Relaxed structures from a DFT study of Si2H6 adsorbed on Si0.5Ge0.5(100), with OH on each dimer's Si and H on its Ge, on alternate sides of the row

They can include metastable forms and reference structures, such as a clean host or a free molecule. Learned potentials proposed many of the starting structures, and made any amorphous part.

A slab (Ge28H30O4Si30), relaxed in r2SCAN+rVV10 with the first 32 atoms held:
92
Lattice="11.0667 0 0 0 11.0667 0 0 0 32" pbc="T T F"
H 3.598 0.842 5.015
H 9.121 0.841 5.006
H 4.704 1.916 5.021
H 10.257 1.954 5.036
H 0.807 3.582 5.037
H 6.372 3.599 5.017
H 1.93 4.685 5.029
H 7.483 4.721 5.046
H 9.133 6.326 5.044
H 3.584 6.371 5
H 4.724 7.489 5.036
H 10.237 7.505 5.044
H 0.831 9.102 5.049
H 6.342 9.119 5.042
H 1.928 10.234 5.017
H 7.467 10.225 5.018
Ge 2.767 0 5.959
Ge 8.3 0 5.959
Si 0 2.767 5.959
Ge 5.533 2.767 5.959
Ge 2.767 5.533 5.959
Si 8.3 5.533 5.959
Si 0 8.3 5.959
Si 5.533 8.3 5.959
Si 1.383 1.383 7.343
Ge 6.917 1.383 7.343
Si 4.15 4.15 7.343
Ge 9.683 4.15 7.343
Si 1.383 6.917 7.343
Si 6.917 6.917 7.343
Ge 4.15 9.683 7.343
Ge 9.683 9.683 7.343
Si 2.722 2.808 8.678
Si 0.049 5.513 8.703
Ge 5.537 5.528 8.72
Ge 2.754 8.275 8.739
Si 8.257 8.304 8.688
Si 5.543 11.054 8.716
Ge 0.003 0.043 8.761
Ge 8.336 2.739 8.784
Ge 4.111 1.389 9.998
Ge 9.665 6.9 9.988
Si 1.365 4.13 10.138
Si 6.938 4.157 10.061
Si 1.4 9.696 10.058
Si 9.726 1.405 10.223
Ge 4.156 6.908 10.213
Ge 6.904 9.673 10.16
Ge 5.535 2.782 11.378
Si 8.289 5.532 11.361
Ge 11.058 8.318 11.369
Si 2.763 11.052 11.37
Ge 8.345 0.006 11.614
Si 0.042 2.767 11.589
Ge 2.724 5.489 11.622
Si 5.53 8.302 11.613
Si 1.448 1.284 12.842
Si 6.97 6.839 12.81
Si 4.083 9.748 12.83
Ge 6.845 1.434 12.928
Ge 9.639 4.23 12.877
Ge 1.289 6.98 12.946
Si 9.774 9.628 12.889
Ge 4.218 4.083 12.967
Si 5.032 0.407 14.097
Ge 3.298 2.136 14.119
Si 6.051 5.101 14.125
Si 10.482 6.087 14.13
Ge 8.761 7.817 14.07
Ge 2.263 8.879 14.128
Si 0.483 10.587 14.098
Ge 7.764 3.332 14.164
H 0.119 2.922 15.47
H 2.61 5.226 15.514
H 8.353 8.156 15.518
H 2.918 2.43 15.584
H 8.164 2.985 15.61
H 2.665 8.528 15.571
O 5.397 10.913 15.615
O 11.031 10.949 15.626
O 5.619 5.578 15.653
O 10.729 5.676 15.73
H 6.13 6.294 16.041
H 5.887 0.439 16.191
H 0.483 0.504 16.151
H 10.75 6.409 16.352
Si 0.585 3.186 16.857
Si 2.296 4.784 16.896
H 1.093 1.873 17.375
H 3.526 4.246 17.53
H 10.49 3.548 17.708
H 1.859 5.975 17.679

A slab (Ge28H30O4Si30), relaxed in r2SCAN+rVV10 with the first 32 atoms held:
92
Lattice="11.0667 0 0 0 11.0667 0 0 0 32" pbc="T T F"
H 3.598 0.842 5.015
H 9.121 0.841 5.006
H 4.704 1.916 5.021
H 10.257 1.954 5.036
H 0.807 3.582 5.037
H 6.372 3.599 5.017
H 1.93 4.685 5.029
H 7.483 4.721 5.046
H 9.133 6.326 5.044
H 3.584 6.371 5
H 4.724 7.489 5.036
H 10.237 7.505 5.044
H 0.831 9.102 5.049
H 6.342 9.119 5.042
H 1.928 10.234 5.017
H 7.467 10.225 5.018
Ge 2.767 0 5.959
Ge 8.3 0 5.959
Si 0 2.767 5.959
Ge 5.533 2.767 5.959
Ge 2.767 5.533 5.959
Si 8.3 5.533 5.959
Si 0 8.3 5.959
Si 5.533 8.3 5.959
Si 1.383 1.383 7.343
Ge 6.917 1.383 7.343
Si 4.15 4.15 7.343
Ge 9.683 4.15 7.343
Si 1.383 6.917 7.343
Si 6.917 6.917 7.343
Ge 4.15 9.683 7.343
Ge 9.683 9.683 7.343
Si 2.724 2.809 8.676
Si 0.051 5.516 8.701
Ge 5.537 5.529 8.723
Ge 2.754 8.273 8.74
Si 8.257 8.306 8.689
Si 5.546 11.055 8.715
Ge 0 0.041 8.762
Ge 8.331 2.737 8.785
Ge 4.118 1.393 9.995
Ge 9.669 6.906 9.985
Si 1.368 4.133 10.133
Si 6.936 4.156 10.066
Si 1.397 9.691 10.058
Si 9.713 1.396 10.223
Ge 4.16 6.912 10.217
Ge 6.905 9.676 10.163
Ge 5.533 2.783 11.393
Si 8.298 5.534 11.35
Ge 11.054 8.322 11.381
Si 2.773 11.046 11.353
Ge 8.335 0.001 11.636
Si 0.031 2.768 11.563
Ge 2.724 5.495 11.623
Si 5.534 8.308 11.619
Si 1.437 1.278 12.789
Si 6.992 6.846 12.801
Si 4.083 9.756 12.837
Ge 9.651 4.237 12.86
Si 9.764 9.616 12.918
Ge 6.83 1.435 12.955
Ge 4.213 4.093 12.981
Ge 1.288 6.98 12.953
Si 4.992 0.428 14.121
Ge 3.242 2.151 14.106
Si 6.078 5.11 14.11
Ge 8.779 7.784 14.108
Ge 2.261 8.884 14.129
Si 0.489 10.601 14.079
Ge 7.783 3.335 14.158
Si 10.509 6.063 14.166
H 2.765 2.451 15.549
H 2.884 5.26 15.488
H 8.33 8.135 15.538
H 8.187 3.009 15.606
O 5.695 5.652 15.646
H 2.663 8.549 15.574
O 5.322 10.942 15.648
O 0.005 11.056 15.599
O 10.741 5.734 15.768
H 0.422 5.188 16.031
H 6.227 6.384 15.973
H 0.655 0.441 16.145
H 5.381 2.909 16.245
H 5.653 0.526 16.275
Si 3.078 5.047 16.947
Si 4.732 3.471 17.462
H 1.761 4.567 17.47
H 3.362 6.35 17.596
H 4.145 2.319 18.203
H 5.784 4.077 18.316

A slab (Ge28H30O4Si30), relaxed in r2SCAN+rVV10 with the first 32 atoms held:
92
Lattice="11.0667 0 0 0 11.0667 0 0 0 32" pbc="T T F"
H 3.598 0.842 5.015
H 9.121 0.841 5.006
H 4.704 1.916 5.021
H 10.257 1.954 5.036
H 0.807 3.582 5.037
H 6.372 3.599 5.017
H 1.93 4.685 5.029
H 7.483 4.721 5.046
H 9.133 6.326 5.044
H 3.584 6.371 5
H 4.724 7.489 5.036
H 10.237 7.505 5.044
H 0.831 9.102 5.049
H 6.342 9.119 5.042
H 1.928 10.234 5.017
H 7.467 10.225 5.018
Ge 2.767 0 5.959
Ge 8.3 0 5.959
Si 0 2.767 5.959
Ge 5.533 2.767 5.959
Ge 2.767 5.533 5.959
Si 8.3 5.533 5.959
Si 0 8.3 5.959
Si 5.533 8.3 5.959
Si 1.383 1.383 7.343
Ge 6.917 1.383 7.343
Si 4.15 4.15 7.343
Ge 9.683 4.15 7.343
Si 1.383 6.917 7.343
Si 6.917 6.917 7.343
Ge 4.15 9.683 7.343
Ge 9.683 9.683 7.343
Si 2.724 2.807 8.674
Si 0.043 5.52 8.704
Ge 5.539 5.531 8.721
Ge 2.757 8.277 8.739
Si 8.256 8.305 8.691
Si 5.548 11.048 8.715
Ge 0.001 0.041 8.761
Ge 8.332 2.738 8.784
Ge 4.117 1.385 9.988
Ge 9.657 6.904 9.999
Si 1.365 4.134 10.124
Si 6.937 4.158 10.062
Si 1.401 9.696 10.058
Si 9.707 1.388 10.221
Ge 4.175 6.928 10.215
Ge 6.904 9.669 10.172
Ge 5.541 2.769 11.371
Si 8.275 5.537 11.373
Ge 11.053 8.331 11.375
Si 2.777 11.047 11.362
Si 0.026 2.763 11.551
Ge 2.734 5.505 11.589
Ge 8.333 11.058 11.644
Si 5.545 8.309 11.652
Si 1.432 1.288 12.786
Ge 9.636 4.211 12.847
Ge 4.223 4.103 12.922
Si 6.981 6.834 12.866
Ge 1.306 6.983 12.919
Si 9.77 9.612 12.93
Si 4.087 9.766 12.863
Ge 6.827 1.429 12.956
Si 4.942 0.5 14.111
Ge 3.215 2.22 14.084
Si 6.041 5.069 14.141
Si 10.564 6 14.117
Ge 8.84 7.738 14.097
Ge 2.252 8.886 14.128
Si 0.492 10.614 14.082
Ge 7.775 3.324 14.164
H 2.806 2.527 15.541
H 5.679 8.449 15.455
H 8.128 10.805 15.529
O 0.045 0.017 15.61
H 8.184 2.976 15.605
O 10.908 5.46 15.646
H 8.469 8.053 15.559
H 2.639 8.539 15.578
O 5.192 0.096 15.714
O 5.522 5.421 15.669
H 0.617 0.655 16.046
H 0.326 6.059 16.221
H 6.03 6.054 16.192
H 5.214 0.838 16.327
Si 6.133 8.72 16.845
Si 7.816 10.345 16.906
H 6.658 7.412 17.362
H 9.053 9.823 17.542
H 7.351 0.451 17.698
H 4.96 9.055 17.691

A slab (Ge28H30O4Si30), relaxed in r2SCAN+rVV10 with the first 32 atoms held:
92
Lattice="11.0667 0 0 0 11.0667 0 0 0 32" pbc="T T F"
H 3.598 0.842 5.015
H 9.121 0.841 5.006
H 4.704 1.916 5.021
H 10.257 1.954 5.036
H 0.807 3.582 5.037
H 6.372 3.599 5.017
H 1.93 4.685 5.029
H 7.483 4.721 5.046
H 9.133 6.326 5.044
H 3.584 6.371 5
H 4.724 7.489 5.036
H 10.237 7.505 5.044
H 0.831 9.102 5.049
H 6.342 9.119 5.042
H 1.928 10.234 5.017
H 7.467 10.225 5.018
Ge 2.767 0 5.959
Ge 8.3 0 5.959
Si 0 2.767 5.959
Ge 5.533 2.767 5.959
Ge 2.767 5.533 5.959
Si 8.3 5.533 5.959
Si 0 8.3 5.959
Si 5.533 8.3 5.959
Si 1.383 1.383 7.343
Ge 6.917 1.383 7.343
Si 4.15 4.15 7.343
Ge 9.683 4.15 7.343
Si 1.383 6.917 7.343
Si 6.917 6.917 7.343
Ge 4.15 9.683 7.343
Ge 9.683 9.683 7.343
Si 2.721 2.811 8.674
Si 0.05 5.517 8.702
Ge 5.535 5.53 8.72
Ge 2.754 8.276 8.743
Si 8.26 8.304 8.69
Si 5.549 11.046 8.713
Ge 0.001 0.039 8.763
Ge 8.332 2.739 8.787
Ge 4.114 1.384 9.978
Ge 9.67 6.906 9.991
Si 1.366 4.136 10.133
Si 6.933 4.16 10.063
Si 1.396 9.693 10.065
Si 9.717 1.396 10.224
Ge 4.165 6.917 10.218
Ge 6.907 9.668 10.168
Ge 5.526 2.77 11.366
Si 8.279 5.549 11.354
Ge 11.055 8.321 11.39
Si 2.768 11.059 11.355
Si 0.03 2.772 11.567
Ge 2.726 5.501 11.617
Si 5.542 8.299 11.635
Ge 8.34 11.062 11.632
Si 1.451 1.303 12.808
Ge 9.633 4.244 12.84
Si 6.995 6.842 12.843
Si 4.09 9.77 12.824
Ge 6.824 1.431 12.931
Ge 4.219 4.081 12.942
Si 9.759 9.607 12.925
Ge 1.282 6.967 12.962
Si 4.999 0.435 14.116
Ge 3.26 2.174 14.136
Ge 7.775 3.326 14.147
Si 6.062 5.082 14.113
Ge 8.799 7.772 14.136
Ge 2.248 8.913 14.09
Si 0.473 10.628 14.072
Si 10.522 6.01 14.18
O 0.013 0.003 15.603
H 2.822 2.505 15.578
H 8.174 2.986 15.594
H 8.353 8.154 15.556
H 2.69 8.651 15.555
O 5.361 10.934 15.632
O 10.838 5.435 15.678
H 0.564 0.655 16.046
H 5.941 0.409 16.174
H 0.498 5.842 16.191
H 4.704 6.997 16.232
Si 5.522 5.754 16.282
H 2.261 7.237 16.471
H 4.733 4.699 16.972
O 1.855 6.554 17.026
H 6.745 6.032 17.08
Si 2.124 6.633 18.659
H 3.574 6.569 18.962
H 1.425 5.46 19.223
H 1.571 7.886 19.229
